Compound	Symmetry	Case	Method	Remark	Substitutional energy [eV]
Mn2SSe	#166	Sb_Se defect, 1 of 7 replaced	PET-OMat-S (machine-learned potential)	-	1.22
W3MoO12 (tungsten molybdenum oxide)	#25	Ta_W defect (site 2 of 2), 1 of 6 replaced	PET-OMAD-S (machine-learned potential)	-	-0.93
Ni-Al compound Ni2Al5	#194	Co_Ni defect (9-fold site), 1 of 8 replaced	r²SCAN+rVV10	doubtful: it includes the strain energy of another functional's geometry	0.08
4H-SiC	#186	N_C defect (site 1 of 2), 1 of 16 replaced	PBE	doubtful	0.18
ScInSiGeO7	#1	F_O defect (site 2 of 7), 1 of 21 replaced	PBE	-	0.88
Li2TaNbO6 (lithium tantalum niobium oxide)	#146	Cd_Li defect (site 2 of 2), 1 of 8 replaced	MACE-MPA-0 (machine-learned potential)	-	2.85
KGaF4 (potassium gallium fluoride)	#119	Zn_Ga defect, 1 of 5 replaced	PET-OMat-S+D3(BJ) (machine-learned potential)	-	3.81
ZrN (zirconium nitride)	#139	Sc_Zr defect, +3% biaxial strain in the (001) plane, 1/16 doping	SevenNet-0 (machine-learned potential)	-	-0.70
Ge3Si3C2	#156	Al_Ge defect (next to 1 Ge and 3 Si), 1 of 12 replaced	PBE+D3	doubtful: it includes the strain energy of another functional's geometry	0.27
θ-Al2Cu	#140	Pd_Cu defect, 1 of 8 replaced	AM05	doubtful: it includes the strain energy of another functional's geometry	-1.09
beta-cristobalite SiO2	I-42d	H substituting for O, 1 in 16	SevenNet-0 (machine-learned potential)	-	6.14
TiSi3C4	P3m1	Al substituting for Si (site 1 of 3), 1 in 12	PBE	-	1.57
Ti-Ni-Cu compound TiNiCu	#107	Pd_Ni defect, 1 of 9 replaced	PBE	doubtful: it includes the strain energy of another functional's geometry	-0.19
SnSiO4	P-421m	Bi substituting for Sn, 1 in 4	PET-OMat-S (machine-learned potential)	-	3.17
TiN (titanium nitride)	#194	O_N defect, 1 of 18 replaced	SevenNet-l3i5 (machine-learned potential)	-	-1.53
InCu3O2 (indium copper oxide)	#166	N_O defect, 1 of 8 replaced	PBE	-	2.59
In2NP	#160	C_N defect, 1 of 7 replaced	PET-MAD-S 1.6 (machine-learned potential)	-	1.95
Sn2Ge3Si3	#156	Ga_Si defect (site 3 of 3), 1 of 12 replaced	LDA	-	-0.20
B2 PdMn	-	Zn_Mn defect, 1 of 16 replaced	PBE	-	-0.70
sudovikovite (PtSe2)	-	P_Se defect, +1.6% biaxial strain in the (0001) plane, 1/18 doping	LDA	doubtful: it includes the strain energy of another functional's geometry	0.16
TaZrCN	#123	Se_N defect, 1 of 8 replaced	PBEsol	-	4.79
In3NPAs	#156	C_N defect, 1 of 4 replaced	MACE-MPA-0 (machine-learned potential)	-	1.48
GeSi2N4	#74	C_N defect (next to 1 Ge and 3 Si), 1 of 16 replaced	LDA	doubtful: it includes the strain energy of another functional's geometry	4.38
YAgF4	R-3m	Pb substituting for Y, 1 in 4	LDA	doubtful: it includes the strain energy of another functional's geometry	7.64